First-principles data

r²SCAN+rVV10 run on Cmcm YGe3(001) on Fd-3m Ge(111) finished: d_min (film–substrate) = 2.45 Å, interface dipole Δ = -0.70 eV
r²SCAN+rVV10 run on TiB2 (10-12) [P6/mmm]/AgCd2GaS4 (100) [Pmn2_1] finished: d_min (film–substrate) = 1.86 Å, interface dipole Δ = -1.24 eV
r²SCAN+rVV10 run on P63/mmc Zr(0001) on Pnma LaCrO3(110) finished: d_min (film–substrate) = 2.08 Å, interface dipole Δ = 1.42 eV
r²SCAN+rVV10 run on Fm-3m Pt(110) on C2/c ZrMo2O8(001) finished: d_min (film–substrate) = 1.99 Å, interface dipole Δ = -0.02 eV
r²SCAN+rVV10 run on Mo3Ga (100) [Pm-3n]/ZrO2 (100) [Pca2_1] finished: d_min (film–substrate) = 2.02 Å, interface dipole Δ = -0.63 eV
r²SCAN+rVV10 run on P4/mmm FePt(001) on P42/mnm MnF2(100) finished: d_min (film–substrate) = 1.99 Å, interface dipole Δ = -0.22 eV
r²SCAN+rVV10 run on R-3m Sb(01-15) on C2/m Zn2V2O7(110) finished: d_min (film–substrate) = 2.71 Å, interface dipole Δ = -0.99 eV
r²SCAN+rVV10 run on HfRu (110) [Pm-3m]/MgWO4 (010) [P2/c] finished: d_min (film–substrate) = 2.16 Å, interface dipole Δ = 0.77 eV
r²SCAN+rVV10 run on Fd-3m TiW(111) [bcc (111)] on Fm-3m Na2Te(111) finished: d_min (film–substrate) = 2.97 Å, interface dipole Δ = 1.46 eV
r²SCAN+rVV10 run on P4132 Mo3Al2C(100) on I-42d MgGeAs2(110) finished: d_min (film–substrate) = 1.95 Å, interface dipole Δ = -0.25 eV
r²SCAN+rVV10 run on Al (111) [Fm-3m]/K3P (0001) [P6_3/mmc] finished: d_min (film–substrate) = 3.53 Å, interface dipole Δ = 2.02 eV
r²SCAN+rVV10 run on XeF4 (10-2) [P2_1/c]/Pb2ZrTiO6 (100) [I4mm] [perovskite (110)] finished: d_min (film–substrate) = 1.97 Å